Relaxed structures from a DFT study of Fe on Zr's site in free-standing monolayer 1T-ZrSe2

They can include metastable forms and reference structures, such as a clean host or a free molecule. Learned potentials proposed many of the starting structures, and made any amorphous part.

A slab (FeSe72Zr35, charge +2, net moment 2 μB), relaxed in r2SCAN+rVV10:
108
Lattice="22.7573 0 0 -11.3786 19.7084 0 0 0 19" pbc="T T F"
Se 5.655 1.097 7.921
Se 9.472 1.098 7.928
Se 13.288 1.098 7.93
Se 17.105 1.098 7.926
Se 0.001 4.372 7.938
Se 3.773 4.356 7.926
Se 7.58 4.381 7.934
Se 11.381 4.384 7.934
Se 15.182 4.381 7.938
Se 18.987 4.357 7.932
Se -1.895 7.656 7.937
Se 1.897 7.656 7.934
Se 5.683 7.66 7.933
Se 9.484 7.669 7.936
Se 13.278 7.669 7.938
Se 17.078 7.66 7.938
Se 0.001 10.948 7.926
Se -3.794 10.95 7.933
Se 3.797 10.95 7.929
Se 7.592 10.964 7.933
Se 11.381 10.962 7.94
Se 15.17 10.964 7.937
Se -5.698 14.241 7.932
Se -1.899 14.238 7.923
Se 1.901 14.239 7.922
Se 5.701 14.242 7.929
Se 9.502 14.27 7.927
Se 13.261 14.268 7.927
Se -7.595 17.528 7.931
Se -3.802 17.529 7.928
Se 0.002 17.525 7.925
Se 3.804 17.53 7.928
Se 7.6 17.529 7.931
Se 1.745 1.011 8.03
Se 21.016 1.012 8.034
Se 11.381 17.702 8.031
Fe 0.008 -0.001 9.502
Zr 3.808 0.003 9.501
Zr 7.593 0.006 9.492
Zr 11.382 0.005 9.491
Zr 15.171 0.005 9.495
Zr 18.956 0.005 9.504
Zr -1.9 3.296 9.507
Zr 1.899 3.298 9.505
Zr 5.687 3.286 9.502
Zr 9.483 3.292 9.497
Zr 13.276 3.292 9.499
Zr 17.07 3.287 9.509
Zr -3.792 6.574 9.506
Zr 0.001 6.573 9.495
Zr 3.796 6.574 9.499
Zr 7.589 6.572 9.499
Zr 11.38 6.574 9.504
Zr 15.171 6.573 9.503
Zr -5.687 9.857 9.502
Zr -1.893 9.859 9.496
Zr 1.897 9.859 9.492
Zr 5.69 9.857 9.497
Zr 9.486 9.857 9.501
Zr 13.273 9.859 9.503
Zr -7.581 13.139 9.5
Zr -3.788 13.144 9.494
Zr 0.003 13.143 9.486
Zr 3.793 13.145 9.49
Zr 7.586 13.139 9.495
Zr 11.379 13.147 9.514
Zr -9.472 16.415 9.499
Zr -5.688 16.427 9.486
Zr -1.894 16.426 9.488
Zr 1.899 16.425 9.489
Zr 5.693 16.431 9.483
Zr 9.474 16.418 9.505
Se 0.004 2.017 10.977
Se -9.632 18.705 10.973
Se 9.638 18.706 10.973
Se 3.789 2.187 11.066
Se 7.58 2.188 11.059
Se 11.38 2.19 11.059
Se 15.18 2.187 11.062
Se 18.974 2.187 11.072
Se -1.88 5.451 11.079
Se 1.885 5.451 11.076
Se 5.682 5.473 11.062
Se 9.48 5.476 11.066
Se 13.279 5.476 11.068
Se 17.078 5.473 11.067
Se -3.787 8.755 11.066
Se 0.003 8.758 11.061
Se 3.791 8.754 11.061
Se 7.585 8.764 11.063
Se 11.379 8.766 11.07
Se 15.175 8.764 11.067
Se -1.894 12.05 11.058
Se 1.898 12.049 11.056
Se -5.694 12.058 11.064
Se 5.698 12.058 11.059
Se 9.481 12.058 11.065
Se 13.279 12.058 11.066
Se -3.796 15.338 11.056
Se 0.001 15.334 11.054
Se 3.8 15.337 11.054
Se 11.382 15.344 11.069
Se -7.6 15.361 11.073
Se 7.602 15.36 11.072
Se -5.718 18.619 11.069
Se -1.905 18.62 11.056
Se 1.907 18.619 11.056
Se 5.72 18.618 11.07

A slab (FeSe72Zr35, charge +2, net moment 4 μB), relaxed in r2SCAN+rVV10:
108
Lattice="22.7573 0 0 -11.3786 19.7084 0 0 0 19" pbc="T T F"
Se 5.657 1.096 7.922
Se 9.473 1.096 7.93
Se 13.289 1.097 7.931
Se 17.105 1.096 7.925
Se 0.002 4.371 7.933
Se 3.773 4.357 7.923
Se 7.582 4.38 7.931
Se 11.382 4.384 7.931
Se 15.182 4.38 7.934
Se 18.988 4.357 7.927
Se -1.894 7.658 7.935
Se 1.897 7.658 7.933
Se 5.684 7.662 7.931
Se 9.484 7.671 7.934
Se 13.279 7.67 7.935
Se 17.078 7.662 7.935
Se -3.793 10.952 7.935
Se 0.002 10.95 7.929
Se 3.798 10.952 7.932
Se 7.593 10.966 7.935
Se 11.381 10.964 7.941
Se 15.17 10.966 7.937
Se -5.697 14.242 7.937
Se -1.898 14.24 7.93
Se 1.902 14.24 7.929
Se 5.702 14.242 7.935
Se 9.503 14.27 7.932
Se 13.261 14.269 7.932
Se -7.595 17.526 7.935
Se -3.8 17.528 7.934
Se 0.003 17.524 7.931
Se 3.804 17.529 7.933
Se 7.601 17.526 7.936
Se 1.745 1.009 8.028
Se 21.016 1.01 8.031
Se 11.381 17.701 8.037
Fe 0.003 -0.002 9.501
Zr 3.806 0.005 9.5
Zr 7.592 0.005 9.497
Zr 11.381 0.005 9.494
Zr 15.171 0.005 9.499
Zr 18.955 0.007 9.503
Zr -1.897 3.295 9.504
Zr 1.898 3.297 9.502
Zr 5.688 3.286 9.499
Zr 9.483 3.291 9.495
Zr 13.276 3.291 9.497
Zr 17.07 3.29 9.504
Zr -3.79 6.574 9.499
Zr 0.002 6.573 9.493
Zr 3.797 6.573 9.495
Zr 7.589 6.572 9.497
Zr 11.38 6.573 9.501
Zr 15.171 6.574 9.499
Zr -5.686 9.856 9.502
Zr -1.893 9.859 9.497
Zr 1.898 9.858 9.494
Zr 5.69 9.856 9.498
Zr 9.487 9.856 9.502
Zr 13.273 9.858 9.503
Zr -7.581 13.137 9.503
Zr -3.788 13.144 9.498
Zr 0.003 13.142 9.492
Zr 3.793 13.145 9.496
Zr 7.586 13.138 9.501
Zr 11.379 13.147 9.518
Zr -9.469 16.414 9.506
Zr -5.687 16.428 9.491
Zr -1.893 16.425 9.496
Zr 1.899 16.425 9.497
Zr 5.693 16.43 9.488
Zr 9.474 16.416 9.511
Se 0.004 2.019 10.975
Se -9.634 18.708 10.973
Se 9.64 18.708 10.975
Se 3.788 2.188 11.064
Se 7.58 2.19 11.058
Se 11.381 2.192 11.059
Se 15.182 2.19 11.061
Se 18.976 2.188 11.068
Se -1.88 5.451 11.074
Se 1.887 5.451 11.072
Se 5.682 5.473 11.059
Se 9.481 5.476 11.064
Se 13.28 5.477 11.065
Se 17.079 5.473 11.063
Se -3.787 8.754 11.064
Se 0.004 8.756 11.061
Se 3.792 8.753 11.061
Se 7.585 8.763 11.063
Se 11.381 8.765 11.068
Se 15.176 8.763 11.065
Se -1.894 12.048 11.062
Se 1.899 12.047 11.06
Se -5.693 12.057 11.066
Se 5.699 12.056 11.063
Se 9.482 12.056 11.068
Se 13.28 12.056 11.069
Se -3.796 15.337 11.062
Se 0.002 15.334 11.061
Se 3.801 15.336 11.061
Se 11.382 15.343 11.075
Se -7.599 15.36 11.078
Se 7.602 15.36 11.078
Se -5.718 18.621 11.072
Se -1.904 18.621 11.06
Se 1.908 18.621 11.061
Se 5.722 18.62 11.073

A slab (FeSe72Zr35, charge +2, net moment 2 μB), relaxed in r2SCAN+rVV10:
108
Lattice="22.7573 0 0 -11.3786 19.7084 0 0 0 19" pbc="T T F"
Se 5.656 1.091 7.927
Se 9.471 1.091 7.937
Se 13.286 1.092 7.936
Se 17.1 1.092 7.925
Se 3.774 4.35 7.925
Se 0.001 4.366 7.927
Se 7.579 4.374 7.939
Se 11.378 4.378 7.939
Se 15.178 4.375 7.937
Se 18.982 4.351 7.923
Se -1.898 7.654 7.928
Se 1.899 7.653 7.929
Se 5.683 7.655 7.934
Se 9.482 7.664 7.938
Se 13.274 7.664 7.938
Se 17.074 7.656 7.933
Se -3.796 10.948 7.931
Se 0 10.945 7.925
Se 3.797 10.947 7.931
Se 7.591 10.96 7.936
Se 11.379 10.957 7.941
Se 15.167 10.96 7.936
Se -5.7 14.237 7.935
Se -1.9 14.236 7.928
Se 1.9 14.235 7.927
Se 5.7 14.237 7.934
Se 9.498 14.264 7.929
Se 13.259 14.263 7.929
Se -7.595 17.521 7.935
Se -3.801 17.524 7.935
Se 0 17.521 7.934
Se 3.802 17.524 7.933
Se 7.598 17.521 7.933
Se 1.745 1.004 8.028
Se 21.014 1.006 8.026
Se 11.38 17.692 8.032
Zr 3.807 -0.002 9.501
Zr 7.59 0 9.503
Zr 11.38 0 9.501
Zr 15.171 0.001 9.5
Zr 18.954 0 9.497
Zr -1.902 3.292 9.497
Zr 1.899 3.293 9.501
Zr 5.685 3.282 9.51
Zr 9.481 3.286 9.504
Zr 13.274 3.286 9.502
Zr 17.069 3.284 9.508
Zr -3.794 6.57 9.494
Zr -0.001 6.565 9.481
Zr 3.794 6.569 9.496
Zr 7.587 6.567 9.502
Zr 11.378 6.568 9.508
Zr 15.168 6.568 9.501
Zr -5.689 9.852 9.497
Zr -1.894 9.854 9.493
Zr 1.894 9.853 9.493
Zr 5.689 9.852 9.499
Zr 9.484 9.852 9.504
Zr 13.272 9.853 9.504
Zr -7.582 13.134 9.503
Zr -3.789 13.139 9.495
Zr 0.001 13.137 9.489
Zr 3.792 13.138 9.495
Zr 7.585 13.135 9.501
Zr 11.378 13.141 9.514
Zr -9.473 16.407 9.506
Zr -5.688 16.424 9.489
Zr -1.895 16.419 9.497
Zr 1.896 16.421 9.496
Zr 5.688 16.424 9.487
Zr 9.472 16.412 9.508
Fe -11.375 19.701 9.495
Se -0.001 2.013 10.968
Se -9.637 18.701 10.971
Se 9.636 18.702 10.971
Se 3.783 2.183 11.068
Se 7.577 2.183 11.066
Se 11.379 2.187 11.066
Se 15.181 2.184 11.064
Se 18.974 2.184 11.065
Se -1.881 5.446 11.068
Se 1.88 5.446 11.069
Se 5.679 5.47 11.064
Se 9.478 5.472 11.071
Se 13.279 5.472 11.07
Se 17.078 5.47 11.062
Se -3.789 8.747 11.06
Se 0 8.749 11.055
Se 3.788 8.747 11.061
Se 7.583 8.759 11.066
Se 11.378 8.762 11.072
Se 15.175 8.759 11.065
Se -1.896 12.042 11.058
Se 1.897 12.042 11.058
Se -5.695 12.051 11.064
Se 5.696 12.051 11.063
Se 9.48 12.053 11.068
Se 13.277 12.052 11.068
Se -3.799 15.331 11.061
Se 0.001 15.327 11.06
Se 3.801 15.332 11.059
Se 11.38 15.337 11.072
Se -7.601 15.355 11.077
Se 7.601 15.355 11.076
Se -5.722 18.614 11.075
Se -1.907 18.614 11.065
Se 1.908 18.614 11.063
Se 5.722 18.615 11.072

A slab (FeSe72Zr35, charge +2, net moment 4 μB), relaxed in r2SCAN+rVV10:
108
Lattice="22.7573 0 0 -11.3786 19.7084 0 0 0 19" pbc="T T F"
Se 17.021 1.134 7.724
Se 21.024 1.144 7.803
Se 18.96 4.422 7.819
Se 7.61 17.377 7.795
Se 3.761 17.526 7.822
Se 13.268 1.104 7.891
Se 0.085 4.417 7.859
Se 3.844 4.39 7.936
Se 11.379 4.388 7.943
Se 15.168 4.396 7.888
Se -1.895 7.689 7.867
Se 1.925 7.671 7.889
Se 5.717 7.655 7.926
Se 17.053 7.694 7.909
Se 3.804 10.926 7.885
Se 7.612 10.908 7.931
Se -3.823 10.982 7.916
Se -0.013 10.961 7.872
Se 9.528 14.127 7.932
Se 1.875 14.235 7.856
Se 5.701 14.165 7.868
Se -1.938 14.257 7.913
Se -0.039 17.538 7.898
Se 1.98 1.125 7.978
Se 5.658 1.084 8.028
Se 9.463 1.103 7.956
Se 7.597 4.379 7.968
Se 9.498 7.664 7.97
Se 13.273 7.682 7.958
Se 11.39 10.964 8.018
Se 15.139 11.001 7.986
Se -5.748 14.286 8.005
Se -3.861 17.538 7.986
Se 13.231 14.388 8.153
Se -7.731 17.519 8.156
Se 11.195 17.834 8.533
Zr 18.956 0.049 9.075
Zr -1.883 3.291 9.301
Zr 5.642 16.428 9.337
Zr 17.091 3.304 9.4
Zr -3.771 6.581 9.436
Zr -0.003 6.595 9.431
Zr -1.903 9.872 9.447
Zr 1.882 9.867 9.437
Zr -0.022 13.147 9.439
Zr 3.76 13.139 9.414
Zr 1.879 16.422 9.417
Zr 3.798 19.706 9.419
Zr 11.38 0.011 9.486
Fe 0.28 0.458 9.524
Zr 9.502 3.29 9.528
Zr 13.298 3.282 9.473
Zr 1.937 3.355 9.502
Zr 3.801 6.583 9.49
Zr 7.605 6.564 9.533
Zr 11.396 6.556 9.53
Zr 15.186 6.575 9.487
Zr 5.666 9.813 9.487
Zr -5.683 9.86 9.496
Zr 7.515 13.015 9.494
Zr -3.808 13.156 9.506
Zr 9.314 16.133 9.502
Zr -1.899 16.439 9.49
Zr 7.586 0.026 9.558
Zr 5.714 3.298 9.555
Zr 9.499 9.826 9.563
Zr 13.282 9.838 9.56
Zr 15.165 13.142 9.574
Zr -5.684 16.453 9.596
Zr 3.797 0.02 9.707
Zr 11.406 13.1 9.657
Zr -9.436 16.441 9.936
Se 9.841 18.607 10.487
Se 5.838 18.649 10.849
Se 19.028 2.07 10.851
Se 15.239 2.169 10.985
Se -0.012 2.287 11.039
Se 17.113 5.431 11.003
Se -1.889 5.45 10.968
Se -3.775 8.753 11.027
Se -0.006 8.774 11.009
Se 3.769 8.783 11.049
Se -1.886 12.049 11.031
Se 5.635 12.044 11.049
Se 1.885 12.056 11.002
Se 0.015 15.333 11.017
Se 3.794 15.342 10.965
Se 1.953 18.607 10.999
Se 7.612 2.209 11.117
Se 11.42 2.183 11.062
Se 3.792 2.291 11.141
Se 1.882 5.534 11.054
Se 5.685 5.509 11.09
Se 9.5 5.473 11.099
Se 13.312 5.453 11.063
Se 11.389 8.739 11.119
Se 15.206 8.735 11.081
Se 7.559 8.757 11.088
Se -5.673 12.041 11.093
Se 9.415 12.014 11.118
Se -3.772 15.331 11.096
Se 7.465 15.311 11.065
Se -1.859 18.612 11.075
Se 13.298 12.014 11.167
Se 11.244 15.272 11.208
Se -5.644 18.629 11.18
Se -9.514 18.781 11.217
Se -7.523 15.304 11.276

A slab (FeSe72Zr35, charge +2, net moment 2 μB), relaxed in r2SCAN+rVV10:
108
Lattice="22.7573 0 0 -11.3786 19.7084 0 0 0 19" pbc="T T F"
Se 17.064 1.143 7.71
Se 1.869 14.223 7.847
Se 7.63 17.379 7.79
Se 3.762 17.523 7.788
Se 9.462 1.109 7.92
Se 13.278 1.119 7.863
Se 21.163 1.124 7.885
Se 0.081 4.428 7.882
Se 3.824 4.388 7.922
Se 11.392 4.402 7.942
Se 15.189 4.405 7.911
Se 18.987 4.417 7.859
Se -1.896 7.686 7.914
Se 1.918 7.67 7.913
Se 5.714 7.653 7.935
Se 3.802 10.916 7.896
Se 7.62 10.901 7.949
Se -0.023 10.951 7.898
Se -1.946 14.245 7.915
Se 5.71 14.151 7.859
Se -0.044 17.533 7.869
Se 1.891 1.1 7.986
Se 5.644 1.101 7.978
Se 7.599 4.394 7.952
Se 9.508 7.672 7.991
Se 13.288 7.688 7.998
Se 17.063 7.695 7.962
Se -3.825 10.97 7.961
Se 15.14 11.002 8.039
Se 9.538 14.123 7.952
Se -5.762 14.271 8.027
Se -3.876 17.533 7.959
Se 11.399 10.966 8.061
Se -7.75 17.515 8.13
Se 13.225 14.373 8.177
Se 11.236 17.846 8.535
Zr 18.936 0.032 9.1
Zr 5.63 16.417 9.295
Zr 11.37 0.012 9.447
Zr 15.162 0.002 9.377
Zr -1.848 3.295 9.353
Zr 17.105 3.306 9.419
Zr -0.023 13.146 9.447
Zr 3.752 13.135 9.404
Zr 1.875 16.421 9.39
Zr 7.576 0.028 9.515
Fe 0.22 0.376 9.501
Zr 5.721 3.299 9.53
Zr 9.506 3.291 9.501
Zr 13.304 3.283 9.474
Zr 1.951 3.378 9.498
Zr -3.762 6.574 9.481
Zr -0.002 6.603 9.464
Zr 3.808 6.594 9.497
Zr 7.607 6.561 9.54
Zr 15.189 6.572 9.53
Zr 5.667 9.814 9.499
Zr -1.902 9.877 9.495
Zr 1.879 9.868 9.456
Zr 7.509 13.006 9.502
Zr -3.807 13.162 9.524
Zr 9.313 16.128 9.498
Zr -1.901 16.439 9.468
Zr 3.782 0.046 9.644
Zr 11.398 6.553 9.552
Zr 9.5 9.816 9.597
Zr 13.286 9.834 9.611
Zr -5.674 9.852 9.551
Zr -7.579 13.132 9.623
Zr -5.688 16.465 9.579
Zr 11.404 13.083 9.706
Zr -9.437 16.416 9.9
Se 9.84 18.653 10.465
Se 5.835 18.639 10.824
Se 19.046 2.046 10.868
Se 3.799 15.353 10.94
Se 15.242 2.146 10.972
Se 0.01 2.19 11.013
Se 11.414 2.172 11.037
Se -1.867 5.439 11.017
Se 17.124 5.409 11.039
Se 0.007 8.776 11.043
Se 1.89 12.068 11.008
Se 7.466 15.323 11.049
Se 0.014 15.351 11.002
Se -1.867 18.625 11.035
Se 1.959 18.612 10.961
Se 7.605 2.201 11.082
Se 3.796 2.285 11.113
Se 13.311 5.436 11.083
Se 1.889 5.505 11.073
Se 5.684 5.495 11.082
Se 9.496 5.454 11.098
Se -3.768 8.748 11.076
Se 7.553 8.749 11.103
Se 15.208 8.728 11.13
Se 3.77 8.773 11.061
Se 5.63 12.048 11.053
Se 9.402 12.021 11.143
Se -5.668 12.057 11.135
Se -1.882 12.065 11.056
Se -3.778 15.355 11.087
Se -5.666 18.652 11.138
Se -9.603 18.891 11.117
Se 11.384 8.729 11.153
Se 13.296 12.019 11.213
Se 11.237 15.299 11.208
Se -7.54 15.349 11.29

A slab (FeSe72Zr35, charge +2, net moment 6 μB), relaxed in r2SCAN+rVV10:
108
Lattice="22.7573 0 0 -11.3786 19.7084 0 0 0 19" pbc="T T F"
Se 17.02 1.14 7.739
Se 21.006 1.158 7.804
Se 18.961 4.422 7.842
Se 7.604 17.384 7.812
Se 3.765 17.523 7.838
Se 9.477 1.102 7.947
Se 13.276 1.103 7.898
Se 0.073 4.421 7.872
Se 3.837 4.396 7.929
Se 11.385 4.389 7.941
Se 15.174 4.396 7.9
Se -1.892 7.69 7.886
Se 1.921 7.674 7.903
Se 5.716 7.659 7.928
Se 17.056 7.694 7.921
Se 3.802 10.928 7.901
Se 7.611 10.911 7.935
Se -3.814 10.978 7.929
Se -0.01 10.961 7.892
Se 9.524 14.128 7.93
Se 1.878 14.232 7.875
Se 5.697 14.169 7.884
Se -1.929 14.252 7.924
Se -0.03 17.532 7.906
Se 1.976 1.129 7.954
Se 5.673 1.087 8.003
Se 7.601 4.382 7.958
Se 9.5 7.663 7.969
Se 13.277 7.68 7.961
Se 11.393 10.958 8.014
Se 15.143 10.994 7.987
Se -5.737 14.275 7.998
Se -3.847 17.532 7.973
Se 13.233 14.377 8.137
Se -7.724 17.506 8.129
Se 11.189 17.831 8.524
Zr 18.948 0.052 9.09
Zr -1.874 3.287 9.335
Zr 17.094 3.306 9.422
Zr 3.762 13.138 9.434
Zr 1.88 16.42 9.436
Zr 5.641 16.427 9.359
Zr 3.796 19.705 9.434
Zr 7.581 0.023 9.538
Zr 11.378 0.008 9.488
Fe 0.258 0.465 9.497
Zr 5.715 3.29 9.535
Zr 9.503 3.285 9.519
Zr 13.3 3.279 9.479
Zr 1.937 3.351 9.496
Zr -3.768 6.576 9.452
Zr -0.003 6.593 9.451
Zr 3.802 6.579 9.493
Zr 7.605 6.56 9.53
Zr 11.397 6.552 9.53
Zr 15.187 6.573 9.496
Zr 5.668 9.812 9.495
Zr -5.678 9.855 9.505
Zr -1.902 9.871 9.468
Zr 1.883 9.864 9.456
Zr 7.517 13.015 9.501
Zr -0.02 13.144 9.459
Zr -3.806 13.156 9.514
Zr 9.317 16.129 9.506
Zr -1.896 16.437 9.498
Zr 9.501 9.823 9.561
Zr 13.285 9.834 9.561
Zr -7.585 13.137 9.565
Zr 11.412 13.094 9.645
Zr -5.681 16.455 9.576
Zr 3.783 0.017 9.663
Zr -9.425 16.433 9.915
Se 9.85 18.606 10.484
Se 19.027 2.065 10.872
Se 5.837 18.648 10.866
Se 15.233 2.169 10.999
Se -0.005 2.28 11.045
Se 17.111 5.435 11.021
Se -1.89 5.459 10.989
Se -3.777 8.757 11.043
Se -0.001 8.772 11.029
Se -1.886 12.05 11.049
Se 1.889 12.054 11.021
Se 0.015 15.335 11.032
Se 3.795 15.341 10.985
Se 1.952 18.61 11.01
Se 7.609 2.206 11.102
Se 11.416 2.184 11.062
Se 3.796 2.274 11.12
Se 1.892 5.521 11.059
Se 5.689 5.498 11.082
Se 9.5 5.468 11.095
Se 13.31 5.453 11.068
Se 11.39 8.737 11.119
Se 15.204 8.737 11.089
Se 3.778 8.776 11.059
Se 7.565 8.751 11.089
Se -5.676 12.045 11.097
Se 5.645 12.04 11.061
Se 9.425 12.012 11.116
Se -3.774 15.336 11.095
Se 7.475 15.306 11.076
Se -1.862 18.617 11.071
Se 13.3 12.017 11.162
Se 11.259 15.272 11.195
Se -5.646 18.632 11.153
Se -9.497 18.768 11.197
Se -7.516 15.306 11.261

A slab (FeSe72Zr35, net moment 4 μB), relaxed in r2SCAN+rVV10:
108
Lattice="22.7573 0 0 -11.3786 19.7084 0 0 0 19" pbc="T T F"
Se 17.031 1.104 7.848
Se 20.913 1.065 7.842
Se 18.938 4.408 7.848
Se 13.263 1.092 7.93
Se 3.787 4.345 7.946
Se 0.043 4.38 7.881
Se 11.36 4.384 7.943
Se 15.145 4.396 7.902
Se -1.894 7.668 7.923
Se 1.905 7.658 7.936
Se 13.262 7.679 7.942
Se 17.065 7.677 7.93
Se 0.005 10.95 7.944
Se 3.797 10.948 7.946
Se 1.899 14.231 7.944
Se 5.699 14.231 7.936
Se 9.51 14.258 7.945
Se 3.791 17.516 7.923
Se 7.607 17.483 7.88
Se 5.626 1.057 8.007
Se 9.463 1.09 7.959
Se 7.571 4.37 7.962
Se 5.682 7.658 7.951
Se 9.473 7.671 7.954
Se -3.793 10.96 7.952
Se 7.588 10.96 7.951
Se 11.38 10.968 7.961
Se 15.167 10.969 7.959
Se -1.899 14.236 7.965
Se -5.69 14.253 7.987
Se 13.277 14.31 8.007
Se -3.809 17.511 7.987
Se -0.009 17.515 7.953
Se 1.791 0.976 8.062
Se -7.595 17.524 8.053
Se 11.429 17.67 8.063
Zr 18.982 0.04 9.321
Zr 20.837 3.248 9.32
Zr 17.059 3.292 9.43
Fe -0.002 0.002 9.499
Zr 7.578 0.004 9.529
Zr 11.379 0 9.511
Zr 1.869 3.238 9.496
Zr 5.668 3.267 9.529
Zr 9.471 3.288 9.521
Zr 13.269 3.285 9.486
Zr -0.005 6.543 9.481
Zr 3.782 6.55 9.508
Zr -3.784 6.564 9.483
Zr 7.576 6.567 9.515
Zr 11.374 6.573 9.51
Zr 15.168 6.577 9.486
Zr -1.889 9.847 9.501
Zr 1.899 9.844 9.508
Zr -5.689 9.854 9.51
Zr 5.69 9.855 9.513
Zr 9.48 9.865 9.515
Zr 13.268 9.863 9.52
Zr -3.789 13.134 9.535
Zr 0.006 13.136 9.516
Zr 3.803 13.142 9.508
Zr 15.165 13.144 9.529
Zr 7.598 13.159 9.507
Zr 11.384 13.167 9.528
Zr -1.89 16.424 9.536
Zr 1.906 16.421 9.501
Zr 5.709 16.441 9.48
Zr 9.508 16.471 9.497
Zr 3.801 19.706 9.483
Zr -5.68 16.419 9.579
Zr -9.458 16.459 9.677
Zr -7.604 19.669 9.676
Se -0.049 2.039 10.934
Se 18.979 2.182 10.947
Se 9.589 18.733 10.933
Se 15.194 2.198 11.027
Se -1.896 5.395 10.999
Se 17.073 5.452 11.027
Se 5.759 18.654 10.999
Se 3.767 2.224 11.119
Se 7.584 2.192 11.091
Se 11.389 2.194 11.069
Se 1.867 5.444 11.061
Se 5.677 5.475 11.08
Se 9.479 5.477 11.08
Se 13.28 5.472 11.058
Se -3.787 8.737 11.059
Se -0.001 8.736 11.057
Se 3.79 8.746 11.071
Se 15.174 8.75 11.068
Se 7.583 8.762 11.078
Se 11.375 8.762 11.08
Se -5.688 12.034 11.088
Se -1.884 12.029 11.081
Se 1.908 12.038 11.071
Se 13.273 12.046 11.091
Se 5.7 12.054 11.071
Se 9.476 12.056 11.08
Se -3.769 15.316 11.115
Se 0.02 15.327 11.081
Se 3.813 15.343 11.057
Se 11.336 15.334 11.119
Se 7.597 15.371 11.06
Se -1.887 18.619 11.089
Se 1.919 18.621 11.059
Se -7.562 15.305 11.158
Se -9.536 18.645 11.153
Se -5.657 18.607 11.158

A slab (FeSe72Zr35, net moment 2 μB), relaxed in r2SCAN+rVV10:
108
Lattice="22.7573 0 0 -11.3786 19.7084 0 0 0 19" pbc="T T F"
Se 5.649 1.079 7.938
Se 9.469 1.084 7.935
Se 13.283 1.084 7.931
Se 17.095 1.083 7.916
Se 0.006 4.377 7.931
Se 3.768 4.355 7.929
Se 7.577 4.374 7.926
Se 11.377 4.375 7.92
Se 15.178 4.376 7.917
Se 18.99 4.361 7.916
Se -1.889 7.659 7.944
Se 1.891 7.658 7.946
Se 5.676 7.661 7.933
Se 9.478 7.667 7.922
Se 13.278 7.667 7.92
Se 17.081 7.664 7.931
Se -3.788 10.954 7.947
Se 3.789 10.952 7.946
Se 7.582 10.963 7.933
Se 11.38 10.96 7.926
Se 15.175 10.966 7.935
Se 5.692 14.242 7.946
Se 9.492 14.268 7.929
Se 13.269 14.277 7.938
Se -0.002 17.512 7.947
Se 3.8 17.516 7.944
Se 7.593 17.515 7.93
Se 1.742 1.006 8.025
Se 21.013 1.008 7.992
Se 0 10.949 7.951
Se -5.693 14.246 7.954
Se -1.899 14.236 7.954
Se 1.896 14.234 7.951
Se -7.594 17.523 7.953
Se -3.805 17.515 7.954
Se 11.378 17.697 8.027
Fe -0.001 0.001 9.5
Zr 7.568 0.002 9.504
Zr 11.379 0 9.499
Zr 15.19 0 9.497
Zr 19.009 0.006 9.476
Zr 20.879 3.24 9.478
Zr 1.875 3.251 9.502
Zr 5.67 3.273 9.488
Zr 9.475 3.283 9.485
Zr 13.279 3.282 9.481
Zr 17.082 3.278 9.473
Zr -0.001 6.549 9.512
Zr -3.782 6.554 9.495
Zr 3.786 6.556 9.499
Zr 7.582 6.565 9.485
Zr 11.38 6.569 9.48
Zr 15.176 6.568 9.481
Zr -1.896 9.849 9.513
Zr 1.895 9.848 9.513
Zr -5.689 9.854 9.499
Zr 5.689 9.854 9.5
Zr 9.484 9.859 9.485
Zr 13.273 9.861 9.486
Zr -3.797 13.143 9.518
Zr 0 13.139 9.518
Zr 3.797 13.142 9.513
Zr -7.594 13.153 9.504
Zr 7.595 13.152 9.498
Zr 11.379 13.161 9.489
Zr -5.705 16.434 9.524
Zr -1.902 16.426 9.519
Zr 1.901 16.426 9.513
Zr 5.704 16.434 9.509
Zr -9.501 16.463 9.525
Zr 9.498 16.459 9.504
Zr -7.633 19.703 9.524
Se 0 2.012 10.978
Se 15.184 2.194 11.045
Se 18.973 2.184 11.047
Se 9.482 5.474 11.047
Se 13.277 5.474 11.044
Se 17.071 5.462 11.045
Se 11.379 8.759 11.048
Se -9.636 18.702 11.006
Se 9.636 18.703 10.976
Se 3.788 2.193 11.071
Se 7.579 2.193 11.055
Se 11.381 2.196 11.051
Se -1.891 5.433 11.062
Se 1.888 5.442 11.072
Se 5.687 5.468 11.053
Se -3.796 8.744 11.064
Se 0 8.749 11.074
Se 3.796 8.746 11.066
Se 7.591 8.757 11.052
Se 15.168 8.754 11.051
Se -5.702 12.046 11.068
Se -1.899 12.041 11.078
Se 1.901 12.042 11.076
Se 5.703 12.048 11.065
Se 9.486 12.05 11.053
Se 13.269 12.048 11.055
Se -7.609 15.347 11.084
Se -3.798 15.332 11.081
Se 0.002 15.333 11.078
Se 3.802 15.335 11.073
Se 11.374 15.33 11.072
Se 7.609 15.353 11.071
Se -5.717 18.625 11.084
Se -1.904 18.625 11.068
Se 1.908 18.624 11.064
Se 5.729 18.63 11.061
